When a silicon interstitial (Si(i)) in β-N4Si3 [P6_3/m] (net spin 1 μB at charge -1 and 0 μB at charge -2) is calculated with HSE06 + one-dimensional multiphonon theory (remark: other routes probably dominate; depends on where the coupling is taken; such values missed their lab check badly, and real capture can be far faster), the electron-capture cross section of the -1 charge state at 300 K, direct multiphonon process is 2.4e-20 cm², the electron-capture cross section of the -1 charge state at 150 K, direct multiphonon process is 3.4e-21 cm², the electron-capture cross section of the -1 charge state at 450 K, direct multiphonon process is 5.8e-20 cm², the nonradiative electron capture coefficient at 300 K, direct multiphonon emission, for a center initially in charge state -1 is 3.3e-13 cm³/s and the Ea of the electron capture cross section around 300 K, defect initially in charge state -1 is 0.06 eV.
We ran HISS + one-dimensional multiphonon theory with HSE06 coupling on N on O's site next to interstitial H in monoclinic HfO2 [P21/c] (on the O site with 3 Hf neighbours at a mean 2.08 Å, net spin 1 μB at charge +1 and 0 μB at charge 0) (remark: one charge is never the lowest (negative U); the host also self-traps holes; other routes probably dominate; such values missed their lab check badly, and real capture can be far faster) and found that its hole trapping cross-section at 300 K, direct multiphonon mechanism, trap charge 0 before capture is 1.4e-17 cm².
We ran DD-r²SCAN + one-dimensional multiphonon theory with HSE06 coupling on the vacancy-vacancy pair (Va(In)–Va(O)) in GaInO4Zn [P2/m] (with its cations ordered, on the In site with 6 O neighbours at a mean 2.19 Å and the O site with 3 In + 1 Zn neighbours at a mean 2.12 Å, net spin 1 μB at charge 0 and 0 μB at charge -1) (remark: such values missed their lab check badly, and real capture can be far faster) and found that its electron-capture cross section of the 0 charge state at 300 K, direct multiphonon process is 4.2e-18 cm².
When the scandium-vacancy pair (Sc(Ga)–Va(N)) in wurtzite GaN (net spin 1 μB at charge +2 and 0 μB at charge +1) is calculated with r²SCAN + one-dimensional multiphonon theory with HSE06 coupling (remark: one charge would lose its carrier to a band; other routes probably dominate; such values missed their lab check badly, and real capture can be far faster), the electron-capture cross section of the +2 charge state at 300 K, direct multiphonon process is 1.2e-21 cm².